Calculated properties

compound & symmetry & case & method & result \\
\hline
Co1 Fe2 Ge1 & F4̄3m & copper substitutional on iron (CuFe) (next to 4 Fe and 4 Ge), with 6.25% copper & PBEsol & electronic DOS in a window of about ±0.4 eV centered on the Fermi energy 0.658 states/eV per atom; spin polarisation near the Fermi level -9.52 %; total magnetic moment per cell 39.67 μ_B; maximum atom-resolved spin moment 2.617 μ_B \\
Cu2 Mg1 P2 Sr1 & C2/m & - & LDA & electronic DOS in a window of about ±0.4 eV centered on the Fermi energy 0.100 states/eV per atom \\
Sc2Co3Al & R-3m & Si substituting for Al, 1 in 4 & r2SCAN & electronic DOS in a window of about ±0.4 eV centered on the Fermi energy 1.101 states/eV per atom \\
AgGa6Sn & P4/mmm & - & OFR2 & electronic DOS in a window of about ±0.4 eV centered on the Fermi energy 0.367 states/eV per atom \\
Co1 Hf1 Si1 & Pnma & - & r2SCAN & electronic DOS in a window of about ±0.4 eV centered on the Fermi energy 0.642 states/eV per atom \\
La2 Mg1 O6 V1 & R3̄ & neutral antisite magnesium on the lanthanum sublattice (Mg_{La}), 30-site supercell & PBEsol & electronic DOS in a window of about ±0.4 eV centered on the Fermi energy 0.367 states/eV per atom; spin polarisation near the Fermi level 83.64 %; total magnetic moment per cell 2 μ_B; maximum atom-resolved spin moment 0.650 μ_B \\
Pd2 Si1 & Fm3̄m & bismuth substitutional on silicon (BiSi), 1-in-8 replacement & HSE06 & electronic DOS in a window of about ±0.4 eV centered on the Fermi energy 0.440 states/eV per atom \\
Cu4 Zn1 Zr1 & F4̄3m & neutral copper vacancy (VCu), 24-site supercell & HSE06 & electronic DOS in a window of about ±0.4 eV centered on the Fermi energy 0.294 states/eV per atom \\
Pt7 Rh5 & C2/m & - & OFR2 & electronic DOS in a window of about ±0.4 eV centered on the Fermi energy 1.593 states/eV per atom \\
Ba5 In4 Mg4 & P1̄ & - & HSE06 & electronic DOS in a window of about ±0.4 eV centered on the Fermi energy 0.699 states/eV per atom \\
Nb2Pt3 & C2/m & Fe substituting for Pt (next to 8 Nb and 4 Pt), 1 in 21 & HSE06 & electronic DOS in a window of about ±0.4 eV centered on the Fermi energy 0.497 states/eV per atom \\
Hf1 N2 Nb1 & P6̄m2 & phosphorus substitutional on nitrogen (PN) (next to 3 Hf and 3 Nb), 1-in-24 replacement & r2SCAN+SOC & electronic DOS in a window of about ±0.4 eV centered on the Fermi energy 0.282 states/eV per atom \\
L12 Au₃Cu & - & hafnium substitutional on gold (HfAu), 1-in-24 replacement & r2SCAN & electronic DOS in a window of about ±0.4 eV centered on the Fermi energy 0.333 states/eV per atom \\
TiMo3STe7 & Pm & neutral Mo-on-Te antisite (site 4 of 7), 24-atom cell & LDA & electronic DOS in a window of about ±0.4 eV centered on the Fermi energy 0.567 states/eV per atom \\
Al16 Pt7 Ti6 & Fm3̄m & - & AM05 & electronic DOS in a window of about ±0.4 eV centered on the Fermi energy 0.342 states/eV per atom \\
Ba4 Bi1 Se2 & I4₁/amd & yttrium substitutional on barium (YBa), 1-in-16 replacement & WC & electronic DOS in a window of about ±0.4 eV centered on the Fermi energy 0.664 states/eV per atom \\